Calculated properties

HMnNiO3 (Cmc21), neutral Mn vacancy, 24-atom cell, from the pure elements by r2SCAN+rVV10 -> defect formation energy 6.3 eV
GaCuPt<sub>4</sub> (C2/m, #12) by PBEsol -> average DOS within approximately ±0.2 eV of the Fermi level 0.492 states/eV per atom, Voigt–Reuss–Hill shear modulus 73.99 GPa, polycrystalline Young's modulus (Hill) 201.5 GPa, Poisson's ratio ν<sub>H</sub> in the Hill approximation 0.362, longitudinal sound velocity v<sub>l</sub> (polycrystalline) 4.375 km s⁻¹, polycrystalline transverse sound velocity 2.036 km s⁻¹
MgZn7SSe7 (Cm), neutral Zn vacancy (site 4 of 5), 32-atom cell by HLE17 -> calculated largest energy gap near the Fermi level 2.233 eV, calculated energy of the lowest unoccupied state relative to the highest occupied state 0.000 eV
Zr2VFe3 (R-3m), Mo substituting for Zr, 1 in 8 by PBEsol -> average DOS within approximately ±0.4 eV of the Fermi level 1.105 states/eV per atom, spin polarization near the Fermi level -16.61 %, net spin magnetic moment per cell 7.295 μB, max. atomic spin moment m<sub>s</sub> 0.971 μB
InCdPSe, (11-20)-oriented film, slab thickness of about 8 Å, indexed in the ordered cell, P atoms nearest the surface replaced with As by optB86b-vdW -> electron affinity χ 4.2 eV
FeScSi (P4/nmm, #129) by HSE06 -> average DOS within approximately ±0.4 eV of the Fermi level 0.476 states/eV per atom
CdZn4S3Se2 (I-4m2) by Stillinger-Weber (force field) -> bulk modulus K 75 GPa
Al7As4Sb3 (Imm2), neutral Al-on-Sb antisite (site 2 of 2), 28-atom cell, from the pure elements by SOGGA -> defect formation energy 2.7 eV